Simulation summary

The band of the O-H stretch of OH bonded to Ge (one mode per cell) at the reacting site after the step O-H* + SiMe3(NMe2) → O-SiMe3* + HNMe2 on 2×1-reconstructed (100) face of germanium with each row consisting of identically oriented OH–Ge–Ge–H dimers (computational cell 1.3 nm² in area) was studied in rev-vdW-DF2 (remark: the product may have lower forms), where its ω_harm equals 3643 cm⁻¹.
Within PBEsol, the band of the O-H stretch of hydrogen-bonded OH bonded to Si (the 2nd highest in wavenumber of 3 such; one mode per cell) at the reacting site before the step O-H* + O-SiMe2(NMe2)* → (O)2SiMe2* + HNMe2 (earlier: SiMe2(NMe2)2 binds at O-H and loses NMe2 as HNMe2) on amorphous SiO2 surface carrying 4.1 × 10¹⁴ OH/cm² (computational cell 1.5 nm² in area) (remark: such values missed their lab check in r2SCAN+rVV10; one small patch, and a learned potential made the glass) is found to have an ω_harm of 3180 cm⁻¹.
Within ωB97X-D3(BJ), gaseous CoO2 (name: cobalt dioxide) (remark: a ground state's spin is unsure) is found to have a harmonic frequency 1 of 4 (lowest to highest) of 95 cm⁻¹, a harmonic frequency 2 of 4 (lowest to highest) of 118 cm⁻¹, a harmonic frequency 3 of 4 (lowest to highest) of 611 cm⁻¹ and a harmonic frequency 4 of 4 (lowest to highest) of 809 cm⁻¹.
Within PBEsol, the band of the symmetric C-H stretch of CH2 bonded to C and N (the lower in wavenumber of 2 such; one mode per cell) at the reacting site after the step O-H* + Hf(NEtMe)4 → O-Hf(NEtMe)3* + HNEtMe on 2×1-reconstructed (100) face of silicon with each row consisting of identically oriented OH–Si–Si–H dimers (computational cell 1.2 nm² in area) (remark: the product may have lower forms) is found to have an ω_harm of 2851 cm⁻¹.
The band of the rock of NH2 bonded to Si (mixed with the Si-N stretch of NH2 bonded to Si; motion of the slab's own bonds; the higher in wavenumber of 2 such; 6 modes per cell) at the reacting site after the step N-MoF5* + NH3 → N-MoF4(NH2)* + HF (earlier: MoF6 binds at N-H and loses F as HF; one surface proton had also moved) on (0001)-oriented β-Si3N4 with 6.0 NH2 and 6.0 NH surface species per nm² (computational cell 1.5 nm² in area) was studied in r2SCAN+rVV10 (remark: such values missed their lab check in r2SCAN+rVV10; the product may have lower forms; less sure, as it couples to atoms that were held), where its intensity-weighted harmonic frequency ΣI_iω_i/ΣI_i equals 879 cm⁻¹ and its harmonic band position after H → D exchange equals 709 cm⁻¹.
Within ωB97X-D3(BJ), gaseous AsFCl2⁺ (doublet, cation of: dichlorofluoroarsine) is found to have a harmonic frequency 1 of 6 (lowest to highest) of 151 cm⁻¹, a harmonic frequency 2 of 6 (lowest to highest) of 215 cm⁻¹, a harmonic frequency 3 of 6 (lowest to highest) of 222 cm⁻¹, a harmonic frequency 4 of 6 (lowest to highest) of 462 cm⁻¹, a harmonic frequency 5 of 6 (lowest to highest) of 506 cm⁻¹ and a harmonic frequency 6 of 6 (lowest to highest) of 793 cm⁻¹.
gaseous AsF3⁻ (doublet, anion of: arsenic trifluoride) was studied in ωB97X-D3(BJ), where its harmonic frequency 1 of 6 (lowest to highest) equals 88 cm⁻¹, its harmonic frequency 2 of 6 (lowest to highest) equals 206 cm⁻¹, its harmonic frequency 3 of 6 (lowest to highest) equals 315 cm⁻¹, its harmonic frequency 4 of 6 (lowest to highest) equals 411 cm⁻¹, its harmonic frequency 5 of 6 (lowest to highest) equals 428 cm⁻¹ and its harmonic frequency 6 of 6 (lowest to highest) equals 631 cm⁻¹.
Within r2SCAN+rVV10, the band of the O-H stretch of OH bonded to Ga (one mode per cell) on amorphous InGaZnO4 surface carrying 6.9 × 10¹⁴ OH/cm² (computational cell 1.2 nm² in area) (remark: such values missed their lab check in r2SCAN+rVV10; one small patch, and a learned potential made the glass) is found to have an ω_harm of 3812 cm⁻¹, a 0→1 transition wavenumber (Morse oscillator estimate) of 3626 cm⁻¹ and a harmonic band position after H → D exchange of 2775 cm⁻¹.
The H interstitial paired with an O-site vacancy in HZO (#7) (polar orthorhombic phase, Hf and Zr in alternate (001) planes, charge -1, at a 4-fold site of O, C1 symmetry, local vibrational mode: the 2nd highest of 2) was studied in r2SCAN, where its harmonic vibrational wavenumber equals 1130 cm⁻¹ and its harmonic frequency with the defect's H replaced by D equals 819 cm⁻¹.
Within r2SCAN, substitutional Mg on the Si site paired with substitutional Mg on the Si site in 4H-silicon carbide (#186) (4H polytype, charge -1, C1 but nearly Cs symmetry, local vibrational mode: the 2nd highest of 3, mostly of atoms other than the defect's Mg, in a phonon gap) (remark: its lab check passed, but had no case like this; the ground state's spin is unsure; a nearby empty level may soften the modes too much) is found to have a harmonic vibrational wavenumber of 695 cm⁻¹, a harmonic frequency with ²⁶Mg replacing ²⁴Mg at the defect's Mg site of 694 cm⁻¹ and a harmonic frequency with ¹³C replacing one ¹²C atom 2.09 Å from the defect's Mg of 679 cm⁻¹.
The H interstitial in cubic yttrium oxide (charge -1, C3 symmetry, local vibrational mode: the 2nd highest of 2) was studied in RPBE at r2SCAN's lattice, where its harmonic vibrational wavenumber equals 971 cm⁻¹.
Within r2SCAN+rVV10, the band of the skeletal bend at C bonded to two C and N (mixed with the bend of CH bonded to two C; the highest in wavenumber of 4 such; one mode per cell) at the reacting site after the step OH* + aniline → NHPh* + H2O on hydroxylated monoclinic HfO2(-111), with 2.3 terminal OH and 2.3 bridging OH per nm² (1.3 nm² cell) (remark: such values missed their lab check in r2SCAN+rVV10; the product may have lower forms) is found to have an ω_harm of 775 cm⁻¹.
The band of the torsion of NH2 bonded to Ga (the 4th highest in wavenumber of 4 such; 2 modes per cell) on GaN(0001) with 0.75 ML NH2 and 0.25 ML NH3 on the top-layer Ga atoms (computational cell 1.0 nm² in area) was studied in PBEsol (remark: the slab has an unscreened polarization field; less sure, as it couples to atoms that were held), where its intensity-weighted harmonic frequency ΣI_iω_i/ΣI_i equals 363 cm⁻¹.
Within PBEsol, the band of the bend of OH bonded to two In (3 modes per cell) on hydroxylated bixbyite In2O3(111) surface with 3.4 bridging OH/nm² (computational cell 1.8 nm² in area) (remark: such values missed their lab check in r2SCAN+rVV10) is found to have an intensity-weighted harmonic frequency ΣI_iω_i/ΣI_i of 748 cm⁻¹.
gaseous YBr2 (name: yttrium dibromide) was studied in ωB97X-D3(BJ), where its harmonic frequency 1 of 3 (lowest to highest) equals 38 cm⁻¹, its harmonic frequency 2 of 3 (lowest to highest) equals 243 cm⁻¹ and its harmonic frequency 3 of 3 (lowest to highest) equals 308 cm⁻¹.
The H interstitial paired with substitutional Hf on the Ga site in monoclinic gallium oxide (charge 0, at a 6-fold site of Ga, Cs symmetry, local vibrational mode: the highest of 3) was studied in RPBE at r2SCAN's lattice, where its vibrational wavenumber in the harmonic approximation using a cell with 80 sites and a single k point equals 1533 cm⁻¹.